Computed values

r²SCAN gives HgTl2SnI4 in C2/m an a of 14.56 Å, a b lattice parameter of 4.712 Å, a cell length c of 10.05 Å, a density of 6.437 g cm⁻³, an avg. NN distance r<sub>NN</sub> of 3.283 Å and a β (conventional cell) of 112.3 deg.